formula & symmetry & system & method & relaxation volume change ΔV_rel on pairing [Å3] & max. displacement of a matrix atom [Å] & B Bader charge [e] & shortest boron-copper distance [Å] & P Bader charge [e] & shortest phosphorus-copper distance [Å] \\
\hline
copper & Fm-3m & complex of an interstitial B atom and a substitutional P_Cu defect, 108-site supercell, 4.03 Å apart, sharing 1 host neighbour, B beside 6 Cu & r²SCAN & 0.1 & 0.21 & -0.25 & 1.94 & -0.57 & 2.43 \\